{"compound": "YCo4Sn6", "space_group": "I-42m", "method": "DFT-LDA", "density of states within about 0.4 eV of the Fermi energy [states/eV per atom]": 0.582}